formula & system & functional & remark & principal component of A(¹⁷O) with the smallest absolute value [MHz] & ¹⁷O principal hyperfine coupling constant (middle by magnitude) [MHz] & oxygen-17 hyperfine interaction tensor eigenvalue farthest from zero [MHz] & core-polarization contribution to the ¹⁷O isotropic hyperfine coupling constant [MHz] \\
\hline
ferroelectric orthorhombic HfO$_2$ & Mg replacing Hf adjacent to an O vacancy, charge +1, spin 1/2, on the O site with 3 Hf at a mean 2.10 Å, about C1 symmetry, nucleus: O with 1 Mg at 2.06 Å and 3 Hf at 2.10 to 2.21 Å, 2.86 Å from the atom with the most spin & HSE06 & this charge is never the stable one; the electron may be partly the host's own & -0.03 & 0.04 & -10.7 & 2.73 \\